Task: estimate the r2SCAN result for Sc4AuPSe2 (P2/m).
Answer: occupation n_4p per Se atom 4.8 and selenium 4p band centre (filled states only, Fermi level at zero) -4.65 eV

Q: What does r2SCAN+rVV10 shifted to the HSE06 gap give for Li3LaI6 (C2)?
A: The E_onset (direct absorption, α = 1/μm) is 4.22 eV, the theoretical offset of the absorption onset above the band gap is 0.17 eV, the E_onset (direct absorption, α = 10/μm) is 4.37 eV, the linear absorption coefficient (direct transitions, 589 nm) is 0.00 per μm and the ideal solar cell efficiency for a 0.5 μm thick absorber with direct absorption only is 0.0 %.